{"formula": "tetragonal RhCu2In", "sg": "No. 123", "case": "uniaxial [001] strain of -1.2%", "xc": "SevenNet-l3i5 (machine-learned potential)", "lowest optical phonon at the zone centre (negative if imaginary) [cm⁻¹]": 103.8}
{"formula": "monoclinic Sr2AgSn3", "sg": "No. 8", "xc": "MACE-MPA-0 (machine-learned potential)", "lowest optical phonon at the zone centre (negative if imaginary) [cm⁻¹]": 43.69}
{"formula": "monoclinic Sr2SnO2SeS", "sg": "No. 8", "case": "+1% equibiaxial strain in (100), other strain components zero", "xc": "r²SCAN", "lowest optical phonon at the zone centre (negative if imaginary) [cm⁻¹]": 77.98, "mean electronic relative permittivity": 4.949, "long-wavelength refractive index (mean over directions)": 2.225}
{"formula": "tetragonal BaZn2PtAu", "sg": "No. 107", "xc": "MACE-MPA-0 (machine-learned potential)", "lowest optical phonon at the zone centre (negative if imaginary) [cm⁻¹]": 53.98}
{"formula": "Mg3ZnO4", "sg": "R-3m", "xc": "GGA-PBEsol", "lowest optical phonon at the zone centre (negative if imaginary) [cm⁻¹]": 126.2, "mean lattice thermal conductivity at 300 K [W/(m K)]": 11.19, "lattice thermal conductivity across the c axis at 300 K [W/(m K)]": 14.02, "lattice thermal conductivity along the c axis at 300 K [W/(m K)]": 5.528, "mean lattice thermal conductivity at 300 K with a single isotope of each element [W/(m K)]": 11.67}
{"formula": "CuAu-I Ga0.5Al0.5As", "case": "P = 2 GPa", "xc": "GGA-PBEsol", "lowest optical phonon at the zone centre (negative if imaginary) [cm⁻¹]": 78.10, "mean lattice thermal conductivity at 300 K [W/(m K)]": 37.21, "lattice thermal conductivity across the c axis at 300 K [W/(m K)]": 39.01, "lattice thermal conductivity along the c axis at 300 K [W/(m K)]": 33.62, "mean lattice thermal conductivity at 300 K with a single isotope of each element [W/(m K)]": 37.70, "observed": "Ga0.5Al0.5As (alloy, F-43m) at ambient pressure: thermal conductivity = 11 W/(m K) (alloy)"}
{"formula": "orthorhombic Sn3Si2Ge", "sg": "No. 44", "case": "(001) plane strained biaxially by -1.5%", "xc": "GGA-PBEsol", "lowest optical phonon at the zone centre (negative if imaginary) [cm⁻¹]": 55.20}
{"formula": "TaSnSe2", "sg": "P-6m2", "xc": "rev-vdW-DF2", "lowest optical phonon at the zone centre (negative if imaginary) [cm⁻¹]": 27.72}
{"formula": "trigonal RaMgPH", "sg": "No. 156", "case": "(0001) plane strained biaxially by +1%", "xc": "HSEsol", "lowest optical phonon at the zone centre (negative if imaginary) [cm⁻¹]": 125.8}
{"formula": "trigonal SrMn2Bi2", "sg": "No. 164", "xc": "HISS", "remark": "not the ground state", "lowest optical phonon at the zone centre (negative if imaginary) [cm⁻¹]": 50.23}
{"formula": "orthorhombic Rh3Zn5", "sg": "No. 65", "xc": "GGA-PBEsol", "lowest optical phonon at the zone centre (negative if imaginary) [cm⁻¹]": 64.41}
{"formula": "monoclinic Ag2TiCrS4", "sg": "No. 10", "case": "lattice fixed to that of Na2TiCrS4", "xc": "r²SCAN", "lowest optical phonon at the zone centre (negative if imaginary) [cm⁻¹]": 13.38}
{"formula": "rhombohedral Sc2InAlN4", "sg": "No. 166", "case": "(0001) plane strained biaxially by +0.75%", "xc": "GGA-PBEsol", "lowest optical phonon at the zone centre (negative if imaginary) [cm⁻¹]": 117.7, "mean lattice thermal conductivity at 300 K [W/(m K)]": 7.980, "lattice thermal conductivity across the c axis at 300 K [W/(m K)]": 9.217, "lattice thermal conductivity along the c axis at 300 K [W/(m K)]": 5.507, "mean lattice thermal conductivity at 300 K with a single isotope of each element [W/(m K)]": 7.985}
{"formula": "cubic Cs2RbSbF6", "sg": "No. 225", "xc": "SOGGA", "lowest optical phonon at the zone centre (negative if imaginary) [cm⁻¹]": -70.26, "mean electronic relative permittivity": 2.480, "long-wavelength refractive index (mean over directions)": 1.575, "birefringence (extraordinary less ordinary index)": 0.000}
{"formula": "orthorhombic NbPd2", "sg": "No. 71", "case": "(100) plane strained biaxially by -3%", "xc": "HSE", "lowest optical phonon at the zone centre (negative if imaginary) [cm⁻¹]": 145.8}
{"formula": "orthorhombic NbPt2Cu", "sg": "No. 47", "xc": "HSE", "lowest optical phonon at the zone centre (negative if imaginary) [cm⁻¹]": 102.6}
{"formula": "tetragonal CaAu2Si2", "sg": "No. 139", "case": "lattice fixed to that of CaAu2Ge2", "xc": "PET-OMat-S (machine-learned potential)", "lowest optical phonon at the zone centre (negative if imaginary) [cm⁻¹]": 16.41}
{"formula": "rhombohedral MgHg3S2Te2", "sg": "No. 160", "xc": "r²SCAN", "lowest optical phonon at the zone centre (negative if imaginary) [cm⁻¹]": 17.18}
{"formula": "Pd5Ag3", "sg": "Cmmm", "case": "+0.8% uniaxial strain along [010]", "xc": "r²SCAN", "lowest optical phonon at the zone centre (negative if imaginary) [cm⁻¹]": 86.92}
{"formula": "cubic ZrNb3C4", "sg": "No. 221", "xc": "r²SCAN", "lowest optical phonon at the zone centre (negative if imaginary) [cm⁻¹]": 203.5}
{"formula": "TiGeO4", "sg": "I41/a", "xc": "r²SCAN", "lowest optical phonon at the zone centre (negative if imaginary) [cm⁻¹]": 137.8}
{"formula": "VGaF6", "sg": "R-3", "case": "+0.75% biaxial strain in the (0001) plane", "xc": "SevenNet-l3i5 (machine-learned potential)", "lowest optical phonon at the zone centre (negative if imaginary) [cm⁻¹]": 61.26}
{"formula": "tetragonal TaGeP", "sg": "No. 129", "xc": "PET-MAD-S 1.6 (machine-learned potential)", "lowest optical phonon at the zone centre (negative if imaginary) [cm⁻¹]": 96.58}
{"formula": "BaCl4", "sg": "P-1", "xc": "r²SCAN", "lowest optical phonon at the zone centre (negative if imaginary) [cm⁻¹]": 46.05, "mean electronic relative permittivity": 3.505, "long-wavelength refractive index (mean over directions)": 1.872}